Relaxed structures from a DFT study of the reaction O-H* + O-Hf(C5H5)(NMe2)2* → (O)2Hf(C5H5)(NMe2)* + HNMe2 (later ligand exchange; following O-H* + HfCp(NMe2)3 → O-Hf(C5H5)(NMe2)2* + HNMe2; the grafted Hf is bonded to one O of the surface) on amorphous Ta2O5 with 4.7 OH per nm²

They can include metastable forms, forms that only their symmetry keeps from distorting, and reference structures, such as a clean host or a free molecule. Many lattices were held, and may come from another functional. Learned potentials proposed many of the starting structures, and made any amorphous part.

A slab (9 C, 28 H, 1 Hf, 2 N, 66 O and 24 Ta atoms), relaxed in r2SCAN+rVV10 with the first 49 atoms held:
130
Lattice="11.1278 0 0 -0.443 11.4116 0 0 0 27.5" pbc="T T F"
H 3.724 9.519 6
H 2.882 7.387 6.176
O 2.842 9.295 6.318
O 2.924 6.495 6.567
H 0.595 9.244 6.573
H 1.854 0.684 7.546
O 0.745 9.534 7.479
H 6.773 5.905 7.679
O 9.882 7.999 7.74
O 7.698 6.181 7.752
O 4.599 10.291 7.785
O 2.536 0.328 8.125
O 4.84 5.154 8.054
Ta 2.679 9.712 8.248
Ta 3.183 6.081 8.387
O 7.596 0.341 8.471
O 9.711 10.951 8.577
H 5.228 4.593 8.747
O 1.61 5.16 8.701
O 10.525 2.332 8.774
O 10.202 5.142 8.752
Ta 9.133 6.652 8.841
O 3.209 7.957 8.753
Ta 5.841 0.005 9.033
O 1.934 2.64 8.963
Ta 10.502 9.309 9.037
O 4.866 1.625 9.154
Ta 9.224 1.087 9.33
Ta 0.371 3.85 9.551
O 7.918 2.576 9.663
O 1.227 9.525 9.707
Ta 3.028 1.444 9.814
O 8.508 8.423 9.819
O 3.427 10.754 9.916
O -0.254 7.551 10.129
O 3.652 5.793 10.381
O 8.093 5.995 10.474
O 5.946 4.169 10.618
O 5.814 10.594 10.649
Ta 7.89 4.029 10.814
O 9.86 3.814 10.904
O 9.649 0.663 11.041
O 5.704 8.032 10.97
O 10.435 9.963 11.014
O 1.763 1.004 11.234
O 3.557 2.826 11.165
O 1.224 3.877 11.188
Ta 7.494 7.897 11.373
O 2.809 8.551 11.393
Ta 4.319 4.611 11.558
Ta 0.803 8.413 11.569
Ta 4.371 9.518 11.558
Ta -0.224 11.399 12.227
O -0.047 2.024 12.541
O 1.312 6.806 12.514
O 7.711 9.35 12.494
O 3.791 11.157 12.509
O 7.996 3.497 12.587
Ta 1.943 2.718 12.708
O 10.249 8.063 12.734
O 1.006 9.99 12.714
O 5.35 5.548 12.877
Ta 10.023 3.563 12.982
O 2.907 4.607 12.964
O 9.971 5.404 12.971
O 7.709 6.773 12.992
O 4.826 8.944 13.337
O 3.573 2.268 13.643
O 9.695 11.106 13.698
O 1.607 0.884 13.78
O 0.768 3.901 13.845
Ta 3.462 0.361 14.062
Ta 1.741 5.799 14.126
Ta 9.639 6.97 14.074
O 6.544 11.165 14.088
Ta 6.5 5.924 14.313
Ta 8.201 10.158 14.261
O 2.975 7.151 14.633
O 9.355 3.091 14.743
O 8.656 8.426 14.933
O 2.879 10.025 14.95
O 0.113 6.575 14.971
Ta 4.116 8.599 15.069
O 6.248 4.216 15.18
O 8.314 5.613 15.17
O 5.667 7.209 15.274
O 4.792 0.749 15.422
Ta 7.937 3.656 15.843
O 2.303 4.985 15.823
Ta 6.549 0.18 15.919
H 1.991 4.108 16.062
O 7.939 10.755 16.072
O 7.278 1.941 16.292
O 5.354 9.68 16.258
H 4.575 6.014 17.112
O 3.618 8.204 17.075
H 7.842 7.539 17.183
H 3.089 7.428 17.291
O 8.423 4.191 17.604
H 7.623 9.87 17.624
H 9.32 8.396 17.675
H 8.665 5.108 17.773
O 5.86 11.31 17.938
C 8.333 8.054 18.007
H 5.604 5.038 18.148
C 4.919 5.901 18.137
Hf 5.109 9.085 18.297
N 7.515 9.217 18.417
H 6.435 0.638 18.537
N 5.597 7.083 18.644
H 4.052 5.61 18.764
H 8.457 7.372 18.849
H 2.009 9.173 18.938
H 3.661 0.149 18.981
H 9.199 10.129 19.343
C 2.892 9.42 19.511
C 3.529 10.682 19.529
C 8.151 9.892 19.562
H 6.959 5.861 19.706
H 7.625 10.819 19.787
C 6.264 6.701 19.87
H 6.836 7.523 20.305
C 3.632 8.535 20.323
H 8.12 9.246 20.443
C 4.661 10.574 20.37
H 3.416 7.488 20.489
H 5.547 6.361 20.643
H 5.352 11.368 20.618
C 4.727 9.252 20.857
H 5.475 8.863 21.533

A slab (9 C, 28 H, 1 Hf, 2 N, 66 O and 24 Ta atoms), relaxed in r2SCAN+rVV10 with the first 49 atoms held:
130
Lattice="11.1278 0 0 -0.443 11.4116 0 0 0 27.5" pbc="T T F"
H 3.724 9.519 6
H 2.882 7.387 6.176
O 2.842 9.295 6.318
O 2.924 6.495 6.567
H 0.595 9.244 6.573
H 1.854 0.684 7.546
O 0.745 9.534 7.479
H 6.773 5.905 7.679
O 9.882 7.999 7.74
O 7.698 6.181 7.752
O 4.599 10.291 7.785
O 2.536 0.328 8.125
O 4.84 5.154 8.054
Ta 2.679 9.712 8.248
Ta 3.183 6.081 8.387
O 7.596 0.341 8.471
O 9.711 10.951 8.577
H 5.228 4.593 8.747
O 1.61 5.16 8.701
O 10.525 2.332 8.774
O 10.202 5.142 8.752
Ta 9.133 6.652 8.841
O 3.209 7.957 8.753
Ta 5.841 0.005 9.033
O 1.934 2.64 8.963
Ta 10.502 9.309 9.037
O 4.866 1.625 9.154
Ta 9.224 1.087 9.33
Ta 0.371 3.85 9.551
O 7.918 2.576 9.663
O 1.227 9.525 9.707
Ta 3.028 1.444 9.814
O 8.508 8.423 9.819
O 3.427 10.754 9.916
O -0.254 7.551 10.129
O 3.652 5.793 10.381
O 8.093 5.995 10.474
O 5.946 4.169 10.618
O 5.814 10.594 10.649
Ta 7.89 4.029 10.814
O 9.86 3.814 10.904
O 9.649 0.663 11.041
O 5.704 8.032 10.97
O 10.435 9.963 11.014
O 1.763 1.004 11.234
O 3.557 2.826 11.165
O 1.224 3.877 11.188
Ta 7.494 7.897 11.373
O 2.809 8.551 11.393
Ta 4.318 4.61 11.558
Ta 0.803 8.413 11.568
Ta 4.371 9.519 11.557
Ta -0.223 11.398 12.227
O -0.046 2.023 12.538
O 1.312 6.804 12.508
O 7.712 9.352 12.492
O 3.793 11.16 12.506
O 7.997 3.499 12.589
Ta 1.944 2.718 12.709
O 10.249 8.062 12.733
O 1.005 9.99 12.714
O 5.35 5.541 12.883
Ta 10.026 3.563 12.978
O 2.905 4.608 12.961
O 9.972 5.404 12.973
O 7.706 6.773 12.994
O 4.825 8.946 13.335
O 3.575 2.272 13.642
O 9.694 11.105 13.698
O 1.61 0.885 13.78
O 0.768 3.9 13.845
Ta 3.465 0.365 14.06
Ta 1.741 5.802 14.123
Ta 9.64 6.972 14.076
O 6.541 11.163 14.084
Ta 6.494 5.925 14.319
Ta 8.2 10.156 14.26
O 2.975 7.154 14.628
O 9.361 3.079 14.742
O 8.655 8.428 14.932
O 2.878 10.031 14.946
O 0.118 6.581 14.966
Ta 4.115 8.603 15.066
O 6.245 4.233 15.211
O 8.319 5.606 15.16
O 5.663 7.214 15.277
O 4.794 0.759 15.421
Ta 7.958 3.678 15.838
O 2.308 4.985 15.818
Ta 6.552 0.189 15.912
H 1.997 4.105 16.05
O 7.936 10.757 16.071
O 7.286 1.952 16.258
O 5.35 9.683 16.256
H 4.524 6.028 17.125
O 3.593 8.218 17.068
H 7.782 7.5 17.193
H 3.057 7.446 17.283
O 8.454 4.186 17.605
H 7.595 9.847 17.609
H 9.267 8.349 17.673
O 5.856 11.325 17.933
C 8.277 8.021 18.009
H 5.584 5.061 18.136
C 4.88 5.909 18.146
H 8.654 3.549 18.297
Hf 5.08 9.096 18.293
N 7.474 9.201 18.405
H 6.326 0.666 18.528
N 5.534 7.095 18.665
H 4.024 5.59 18.776
H 8.393 7.339 18.849
H 3.654 0.197 18.948
H 1.976 9.236 18.908
H 9.16 10.104 19.332
C 2.856 9.476 19.487
C 8.109 9.877 19.548
C 3.508 10.73 19.504
H 6.909 5.887 19.718
H 7.587 10.808 19.765
C 6.204 6.716 19.892
H 6.769 7.541 20.329
C 3.577 8.586 20.313
H 8.073 9.235 20.432
C 4.631 10.612 20.355
H 3.346 7.543 20.481
H 5.333 11.396 20.606
H 5.487 6.368 20.661
C 4.676 9.292 20.851
H 5.414 8.898 21.535

A slab (9 C, 28 H, 1 Hf, 2 N, 66 O and 24 Ta atoms), relaxed in r2SCAN+rVV10 with the first 49 atoms held:
130
Lattice="11.1278 0 0 -0.443 11.4116 0 0 0 27.5" pbc="T T F"
H 3.724 9.519 6
H 2.882 7.387 6.176
O 2.842 9.295 6.318
O 2.924 6.495 6.567
H 0.595 9.244 6.573
H 1.854 0.684 7.546
O 0.745 9.534 7.479
H 6.773 5.905 7.679
O 9.882 7.999 7.74
O 7.698 6.181 7.752
O 4.599 10.291 7.785
O 2.536 0.328 8.125
O 4.84 5.154 8.054
Ta 2.679 9.712 8.248
Ta 3.183 6.081 8.387
O 7.596 0.341 8.471
O 9.711 10.951 8.577
H 5.228 4.593 8.747
O 1.61 5.16 8.701
O 10.525 2.332 8.774
O 10.202 5.142 8.752
Ta 9.133 6.652 8.841
O 3.209 7.957 8.753
Ta 5.841 0.005 9.033
O 1.934 2.64 8.963
Ta 10.502 9.309 9.037
O 4.866 1.625 9.154
Ta 9.224 1.087 9.33
Ta 0.371 3.85 9.551
O 7.918 2.576 9.663
O 1.227 9.525 9.707
Ta 3.028 1.444 9.814
O 8.508 8.423 9.819
O 3.427 10.754 9.916
O -0.254 7.551 10.129
O 3.652 5.793 10.381
O 8.093 5.995 10.474
O 5.946 4.169 10.618
O 5.814 10.594 10.649
Ta 7.89 4.029 10.814
O 9.86 3.814 10.904
O 9.649 0.663 11.041
O 5.704 8.032 10.97
O 10.435 9.963 11.014
O 1.763 1.004 11.234
O 3.557 2.826 11.165
O 1.224 3.877 11.188
Ta 7.494 7.897 11.373
O 2.809 8.551 11.393
Ta 4.317 4.609 11.557
Ta 0.81 8.405 11.57
Ta 4.368 9.528 11.559
Ta -0.213 11.396 12.223
O -0.054 2.022 12.543
O 1.329 6.78 12.489
O 7.731 9.35 12.488
O 3.8 11.194 12.495
O 7.992 3.493 12.586
Ta 1.929 2.731 12.71
O 1.016 9.987 12.706
O 10.285 8.06 12.771
O 2.895 4.627 12.936
O 5.355 5.523 12.895
Ta 10.021 3.565 12.978
O 9.942 5.412 12.96
O 7.703 6.785 13.006
O 4.811 8.977 13.341
O 3.554 2.333 13.693
O 9.718 11.1 13.702
O 1.628 0.893 13.76
O 0.749 3.92 13.816
Ta 3.491 0.406 14.056
Ta 1.747 5.816 14.124
Ta 9.646 6.957 14.088
O 6.572 11.167 14.074
Ta 6.483 5.942 14.329
Ta 8.222 10.153 14.259
O 2.861 7.297 14.631
O 9.356 3.107 14.747
O 8.663 8.419 14.937
O 0.122 6.504 14.996
O 2.886 10.111 14.979
Ta 4.088 8.646 15.075
O 6.24 4.259 15.25
O 8.309 5.627 15.171
O 5.607 7.223 15.262
O 4.843 0.808 15.396
H 3.108 4.115 15.59
O 2.565 4.909 15.64
Ta 6.58 0.201 15.902
Ta 7.964 3.698 15.858
O 7.964 10.763 16.065
O 7.314 1.964 16.259
O 5.361 9.718 16.26
H 4.52 6.09 17.144
O 3.603 8.279 17.086
H 7.799 7.521 17.224
H 3.052 7.528 17.33
O 8.465 4.203 17.622
H 7.625 9.876 17.615
H 9.289 8.369 17.696
O 5.892 11.36 17.927
C 8.296 8.05 18.034
H 5.578 5.117 18.152
C 4.876 5.966 18.164
H 8.843 3.605 18.271
Hf 5.101 9.157 18.302
N 7.499 9.238 18.417
H 6.391 0.707 18.513
N 5.534 7.151 18.683
H 4.021 5.649 18.795
H 3.674 0.271 18.921
H 8.408 7.377 18.882
H 1.996 9.311 18.916
H 9.192 10.139 19.338
C 2.876 9.558 19.492
C 3.527 10.813 19.491
C 8.139 9.922 19.554
H 6.898 5.939 19.745
H 7.623 10.86 19.761
C 6.195 6.77 19.913
C 3.599 8.679 20.327
C 4.65 10.708 20.344
H 6.761 7.594 20.352
H 8.095 9.29 20.444
H 3.367 7.639 20.513
H 5.793 0.085 20.583
H 5.473 6.427 20.679
C 4.699 9.394 20.856
H 5.436 9.01 21.547

A slab (9 C, 28 H, 1 Hf, 2 N, 66 O and 24 Ta atoms), relaxed in r2SCAN+rVV10 with the first 49 atoms held:
130
Lattice="11.1278 0 0 -0.443 11.4116 0 0 0 27.5" pbc="T T F"
H 3.724 9.519 6
H 2.882 7.387 6.176
O 2.842 9.295 6.318
O 2.924 6.495 6.567
H 0.595 9.244 6.573
H 1.854 0.684 7.546
O 0.745 9.534 7.479
H 6.773 5.905 7.679
O 9.882 7.999 7.74
O 7.698 6.181 7.752
O 4.599 10.292 7.785
O 2.536 0.328 8.125
O 4.84 5.154 8.054
Ta 2.679 9.712 8.248
Ta 3.183 6.081 8.387
O 7.596 0.341 8.471
O 9.711 10.951 8.577
H 5.228 4.592 8.747
O 1.61 5.16 8.701
O 10.525 2.332 8.774
O 10.202 5.142 8.752
Ta 9.133 6.652 8.841
O 3.209 7.957 8.753
Ta 5.841 0.005 9.033
O 1.934 2.64 8.963
Ta 10.502 9.309 9.037
O 4.866 1.625 9.154
Ta 9.224 1.087 9.33
Ta 0.372 3.85 9.551
O 7.918 2.576 9.663
O 1.227 9.526 9.707
Ta 3.028 1.444 9.814
O 8.508 8.423 9.819
O 3.427 10.754 9.916
O -0.254 7.551 10.128
O 3.652 5.792 10.381
O 8.093 5.994 10.474
O 5.946 4.169 10.618
O 5.814 10.594 10.649
Ta 7.89 4.029 10.814
O 9.86 3.814 10.904
O 9.649 0.663 11.041
O 5.704 8.032 10.97
O 10.435 9.963 11.014
O 1.763 1.004 11.234
O 3.557 2.826 11.165
O 1.224 3.877 11.188
Ta 7.494 7.897 11.373
O 2.809 8.551 11.393
Ta 0.81 8.42 11.547
Ta 4.324 4.612 11.556
Ta 4.38 9.518 11.61
Ta -0.217 11.394 12.226
O 1.229 6.754 12.406
O 7.701 9.382 12.5
O 3.794 11.197 12.53
O -0.034 2.017 12.564
O 8.015 3.506 12.59
Ta 1.964 2.703 12.708
O 10.206 8.085 12.701
O 0.974 9.968 12.741
O 2.913 4.591 12.947
O 5.368 5.521 12.882
Ta 10.048 3.583 12.961
O 9.98 5.421 12.991
O 7.705 6.797 12.994
O 4.846 8.976 13.345
O 3.581 2.286 13.673
O 9.658 11.113 13.686
O 1.64 0.86 13.763
O 0.795 3.901 13.85
Ta 1.72 5.813 14.025
Ta 3.492 0.375 14.103
Ta 9.639 7.013 14.069
Ta 8.161 10.16 14.229
Ta 6.495 5.933 14.322
O 3.038 7.138 14.251
O 6.578 11.199 14.253
O 9.412 3.134 14.737
O 0.14 6.663 14.919
O 2.897 10.034 14.945
O 8.648 8.466 14.959
Ta 4.02 8.505 15.11
O 6.29 4.255 15.238
O 8.339 5.663 15.168
O 5.651 7.207 15.271
O 4.778 0.803 15.531
H 10.936 1.083 15.532
Ta 8.019 3.726 15.849
O 2.339 5.239 15.814
H 0.656 10.156 15.88
Ta 6.496 0.288 16.088
O 7.382 2.001 16.244
H 2.001 4.438 16.227
O 5.36 9.69 16.184
O 8.049 10.792 16.193
C 0.167 0.688 16.471
C 0.398 10.866 16.655
H 3.046 6.937 16.829
O 3.37 7.855 16.804
H 5.353 9.436 17.116
H 7.947 7.485 17.237
H 10.298 6.858 17.275
O 8.617 4.197 17.595
C 0.02 1.301 17.739
H 8.884 5.098 17.814
Hf 9.321 10.644 17.763
H 10.655 2.246 17.931
H 0.381 7.985 17.861
O 6.408 0.049 17.967
N 9.525 8.663 18.042
C 0.677 10.729 18.041
C 10.507 7.605 18.058
C 8.172 8.122 18.105
H 7.416 8.925 18.101
H 1.196 9.9 18.501
H 6.747 11.298 18.585
C 0.612 0.454 18.709
H 8.535 1.916 18.865
H 10.516 7.082 19.029
H 8.007 7.549 19.032
N 8.226 11.289 19.429
H 0.654 0.639 19.774
C 8.549 1.296 19.764
H 7.608 1.487 20.299
H 9.376 1.633 20.408
H 8.201 9.42 20.418
C 8.083 10.483 20.637
H 7.094 10.632 21.095
H 8.838 10.756 21.39

A slab (9 C, 28 H, 1 Hf, 2 N, 66 O and 24 Ta atoms), relaxed in r2SCAN+rVV10 with the first 49 atoms held:
130
Lattice="11.1278 0 0 -0.443 11.4116 0 0 0 30" pbc="T T F"
H 3.724 9.519 6
H 2.882 7.387 6.176
O 2.842 9.295 6.318
O 2.924 6.495 6.567
H 0.595 9.244 6.573
H 1.854 0.684 7.546
O 0.745 9.534 7.479
H 6.773 5.905 7.679
O 9.882 7.999 7.74
O 7.698 6.181 7.752
O 4.599 10.292 7.785
O 2.536 0.328 8.125
O 4.84 5.154 8.054
Ta 2.679 9.712 8.248
Ta 3.183 6.081 8.387
O 7.596 0.341 8.471
O 9.711 10.951 8.577
H 5.228 4.592 8.747
O 1.61 5.16 8.701
O 10.525 2.332 8.774
O 10.202 5.142 8.752
Ta 9.133 6.652 8.841
O 3.209 7.957 8.753
Ta 5.841 0.005 9.033
O 1.934 2.64 8.963
Ta 10.502 9.309 9.037
O 4.866 1.625 9.154
Ta 9.224 1.087 9.33
Ta 0.372 3.85 9.551
O 7.918 2.576 9.663
O 1.227 9.526 9.707
Ta 3.028 1.444 9.814
O 8.508 8.423 9.819
O 3.427 10.754 9.916
O -0.254 7.551 10.128
O 3.652 5.792 10.381
O 8.093 5.994 10.474
O 5.946 4.169 10.618
O 5.814 10.594 10.649
Ta 7.89 4.029 10.814
O 9.86 3.814 10.904
O 9.649 0.663 11.041
O 5.704 8.032 10.97
O 10.435 9.963 11.014
O 1.763 1.004 11.234
O 3.557 2.826 11.165
O 1.224 3.877 11.188
Ta 7.494 7.897 11.373
O 2.809 8.551 11.393
Ta 0.81 8.42 11.547
Ta 4.324 4.613 11.556
Ta 4.38 9.517 11.609
Ta -0.217 11.394 12.226
O 1.229 6.753 12.403
O 7.702 9.381 12.501
O 3.794 11.197 12.529
O -0.035 2.017 12.563
O 8.014 3.508 12.591
Ta 1.965 2.703 12.708
O 10.206 8.086 12.702
O 0.975 9.969 12.741
O 2.915 4.59 12.948
O 5.37 5.52 12.882
Ta 10.049 3.583 12.961
O 9.98 5.422 12.991
O 7.706 6.796 12.994
O 4.845 8.974 13.344
O 3.581 2.286 13.673
O 9.661 11.113 13.689
O 1.64 0.861 13.763
O 0.795 3.901 13.849
Ta 1.721 5.814 14.023
Ta 3.492 0.375 14.102
Ta 9.64 7.013 14.069
O 3.04 7.138 14.248
Ta 8.164 10.159 14.231
Ta 6.496 5.933 14.322
O 6.582 11.198 14.253
O 9.411 3.136 14.737
O 0.14 6.661 14.92
O 2.895 10.035 14.947
O 8.649 8.465 14.962
Ta 4.019 8.507 15.109
O 6.29 4.255 15.239
O 8.34 5.663 15.168
O 5.651 7.207 15.271
O 4.781 0.802 15.526
H 10.929 1.113 15.551
Ta 8.018 3.726 15.849
O 2.339 5.239 15.812
H 0.648 10.182 15.87
Ta 6.498 0.286 16.087
O 7.384 2 16.243
H 1.997 4.441 16.226
O 5.361 9.689 16.182
O 8.051 10.792 16.194
C 0.164 0.709 16.485
C 0.395 10.886 16.653
H 3.044 6.933 16.821
O 3.369 7.851 16.8
H 5.359 9.432 17.113
H 7.949 7.495 17.25
H 10.302 6.872 17.279
O 8.614 4.198 17.596
C 0.023 1.309 17.76
H 8.884 5.098 17.814
Hf 9.323 10.651 17.768
H 0.384 7.992 17.882
O 6.406 0.047 17.966
H 10.663 2.254 17.963
C 0.682 10.734 18.035
C 10.507 7.612 18.07
C 8.173 8.132 18.118
N 9.527 8.671 18.056
H 7.419 8.936 18.115
H 1.204 9.902 18.484
H 6.741 11.299 18.587
C 0.619 0.452 18.719
H 8.525 1.919 18.837
H 10.51 7.082 19.037
H 8.008 7.559 19.045
N 8.226 11.301 19.43
C 8.541 1.312 19.745
H 0.667 0.627 19.786
H 7.599 1.507 20.276
H 9.366 1.662 20.384
H 8.218 9.446 20.443
C 8.091 10.51 20.649
H 7.102 10.657 21.107
H 8.845 10.799 21.397

A slab (9 C, 28 H, 1 Hf, 2 N, 66 O and 24 Ta atoms), relaxed in r2SCAN+rVV10 with the first 49 atoms held:
130
Lattice="11.1278 0 0 -0.443 11.4116 0 0 0 30" pbc="T T F"
H 3.724 9.519 6
H 2.882 7.387 6.176
O 2.842 9.295 6.318
O 2.924 6.495 6.567
H 0.595 9.244 6.573
H 1.854 0.684 7.546
O 0.745 9.534 7.479
H 6.773 5.905 7.679
O 9.882 7.999 7.74
O 7.698 6.181 7.752
O 4.599 10.292 7.785
O 2.536 0.328 8.125
O 4.84 5.154 8.054
Ta 2.679 9.712 8.248
Ta 3.183 6.081 8.387
O 7.596 0.341 8.471
O 9.711 10.951 8.577
H 5.228 4.592 8.747
O 1.61 5.16 8.701
O 10.525 2.332 8.774
O 10.202 5.142 8.752
Ta 9.133 6.652 8.841
O 3.209 7.957 8.753
Ta 5.841 0.005 9.033
O 1.934 2.64 8.963
Ta 10.502 9.309 9.037
O 4.866 1.625 9.154
Ta 9.224 1.087 9.33
Ta 0.372 3.85 9.551
O 7.918 2.576 9.663
O 1.227 9.526 9.707
Ta 3.028 1.444 9.814
O 8.508 8.423 9.819
O 3.427 10.754 9.916
O -0.254 7.551 10.128
O 3.652 5.792 10.381
O 8.093 5.994 10.474
O 5.946 4.169 10.618
O 5.814 10.594 10.649
Ta 7.89 4.029 10.814
O 9.86 3.814 10.904
O 9.649 0.663 11.041
O 5.704 8.032 10.97
O 10.435 9.963 11.014
O 1.763 1.004 11.234
O 3.557 2.826 11.165
O 1.224 3.877 11.188
Ta 7.494 7.897 11.373
O 2.809 8.551 11.393
Ta 0.809 8.42 11.547
Ta 4.324 4.613 11.556
Ta 4.38 9.518 11.609
Ta -0.215 11.394 12.225
O 1.228 6.755 12.408
O 7.702 9.385 12.496
O 3.797 11.199 12.529
O -0.033 2.017 12.567
O 8.016 3.506 12.591
Ta 1.965 2.705 12.709
O 10.204 8.085 12.702
O 0.972 9.967 12.744
O 2.912 4.595 12.947
O 5.369 5.52 12.884
Ta 10.048 3.583 12.962
O 9.979 5.421 12.997
O 7.703 6.8 12.998
O 4.847 8.976 13.344
O 3.584 2.293 13.676
O 9.662 11.115 13.687
O 1.647 0.861 13.761
O 0.796 3.901 13.852
Ta 1.717 5.815 14.029
Ta 3.501 0.382 14.104
Ta 9.637 7.016 14.071
Ta 8.163 10.164 14.224
O 6.584 11.208 14.25
Ta 6.493 5.932 14.325
O 3.033 7.143 14.26
O 9.413 3.135 14.739
O 0.138 6.666 14.922
O 2.904 10.042 14.947
O 8.647 8.471 14.959
Ta 4.022 8.511 15.109
O 6.29 4.255 15.243
O 8.339 5.665 15.172
O 5.647 7.204 15.275
O 4.786 0.807 15.533
H 10.938 1.121 15.555
O 2.335 5.236 15.816
H 0.621 10.159 15.785
Ta 8.021 3.728 15.851
Ta 6.505 0.289 16.088
H 2.003 4.427 16.216
O 5.373 9.691 16.173
O 8.06 10.798 16.186
O 7.385 2.004 16.25
C 0.186 0.687 16.47
C 0.397 10.846 16.591
H 3.058 6.952 16.837
O 3.38 7.871 16.812
H 5.376 9.426 17.102
H 7.901 7.501 17.241
H 10.24 6.824 17.268
O 8.619 4.199 17.596
Hf 9.346 10.625 17.742
C 0.088 1.256 17.762
H 8.904 5.097 17.803
H 0.346 7.903 17.894
O 6.424 0.038 17.966
H 10.751 2.204 18
N 9.509 8.642 18.042
C 0.713 10.653 17.962
C 10.456 7.554 18.065
C 8.141 8.138 18.104
H 7.408 8.962 18.094
H 1.235 9.802 18.375
H 6.77 11.294 18.576
C 0.688 0.363 18.685
H 8.564 1.915 18.809
H 10.428 7.02 19.03
H 7.959 7.577 19.034
N 8.264 11.298 19.403
C 8.589 1.309 19.718
H 0.761 0.508 19.754
H 7.654 1.508 20.261
H 9.423 1.657 20.346
H 8.281 9.446 20.42
C 8.15 10.51 20.625
H 7.165 10.652 21.096
H 8.911 10.806 21.363

A slab (9 C, 28 H, 1 Hf, 2 N, 66 O and 24 Ta atoms), relaxed in r2SCAN+rVV10 with the first 49 atoms held:
130
Lattice="11.1278 0 0 -0.443 11.4116 0 0 0 30" pbc="T T F"
H 3.724 9.519 6
H 2.882 7.387 6.176
O 2.842 9.295 6.318
O 2.924 6.495 6.567
H 0.595 9.244 6.573
H 1.854 0.684 7.546
O 0.745 9.534 7.479
H 6.773 5.905 7.679
O 9.882 7.999 7.74
O 7.698 6.181 7.752
O 4.599 10.292 7.785
O 2.536 0.328 8.125
O 4.84 5.154 8.054
Ta 2.679 9.712 8.248
Ta 3.183 6.081 8.387
O 7.596 0.341 8.471
O 9.711 10.951 8.577
H 5.228 4.592 8.747
O 1.61 5.16 8.701
O 10.525 2.332 8.774
O 10.202 5.142 8.752
Ta 9.133 6.652 8.841
O 3.209 7.957 8.753
Ta 5.841 0.005 9.033
O 1.934 2.64 8.963
Ta 10.502 9.309 9.037
O 4.866 1.625 9.154
Ta 9.224 1.087 9.33
Ta 0.372 3.85 9.551
O 7.918 2.576 9.663
O 1.227 9.526 9.707
Ta 3.028 1.444 9.814
O 8.508 8.423 9.819
O 3.427 10.754 9.916
O -0.254 7.551 10.128
O 3.652 5.792 10.381
O 8.093 5.994 10.474
O 5.946 4.169 10.618
O 5.814 10.594 10.649
Ta 7.89 4.029 10.814
O 9.86 3.814 10.904
O 9.649 0.663 11.041
O 5.704 8.032 10.97
O 10.435 9.963 11.014
O 1.763 1.004 11.234
O 3.557 2.826 11.165
O 1.224 3.877 11.188
Ta 7.494 7.897 11.373
O 2.809 8.551 11.393
Ta 0.813 8.428 11.542
Ta 4.326 4.617 11.557
Ta 4.381 9.514 11.618
Ta -0.202 11.4 12.218
O 1.219 6.753 12.4
O 7.703 9.402 12.458
O 3.785 11.199 12.536
O -0.029 2.025 12.567
O 8.017 3.5 12.59
Ta 1.968 2.708 12.716
O 10.214 8.101 12.708
O 0.993 9.981 12.727
O 5.356 5.559 12.877
Ta 10.049 3.589 12.965
O 2.918 4.591 12.951
O 9.967 5.429 12.991
O 7.701 6.81 12.995
O 4.815 8.978 13.353
O 3.594 2.289 13.688
O 9.71 11.124 13.699
O 1.649 0.876 13.782
O 0.797 3.913 13.848
Ta 1.719 5.827 14.016
Ta 3.504 0.385 14.113
Ta 9.642 7.024 14.069
O 3.041 7.149 14.228
Ta 8.191 10.179 14.173
O 6.637 11.291 14.165
Ta 6.47 5.983 14.322
O 9.413 3.181 14.752
O 0.137 6.664 14.93
O 8.627 8.47 14.931
O 2.856 10.054 15.003
Ta 3.966 8.528 15.14
O 6.256 4.301 15.222
O 8.314 5.693 15.168
O 5.643 7.255 15.299
O 4.807 0.749 15.547
Ta 7.986 3.768 15.828
O 2.345 5.262 15.813
Ta 6.576 0.276 16.023
O 5.38 9.696 16.139
O 8.04 10.746 16.078
H 10.527 1.199 16.172
O 7.349 2.037 16.173
H 1.955 4.498 16.247
H 6.013 9.092 16.55
H 0.135 10.268 16.703
H 2.988 6.876 16.763
O 3.32 7.796 16.787
C 10.693 0.788 17.16
H 9.305 7.127 17.285
C -0.263 10.954 17.441
O 8.495 4.23 17.611
H 6.978 7.457 17.578
H 8.779 5.132 17.806
O 6.93 0.008 17.902
H 10.499 8.226 17.963
Hf 8.401 10.783 18.1
C 9.528 7.769 18.154
N 8.486 8.755 18.331
C 10.296 1.373 18.386
H 9.787 2.322 18.501
C 7.201 8.085 18.458
H 6.372 8.796 18.571
C -0.263 10.774 18.843
H 9.624 7.117 19.042
H 7.173 7.418 19.338
C 10.68 0.485 19.428
H 0.136 9.922 19.376
H 7.134 1.39 19.96
H 6.575 10.48 20.024
N 7.467 10.884 20.305
H 10.552 0.657 20.487
C 7.603 0.837 20.774
H 8.195 9.042 20.995
H 8.528 1.337 21.065
C 8.044 10.054 21.371
H 6.929 0.818 21.639
H 9.016 10.461 21.657
H 7.4 10.032 22.259
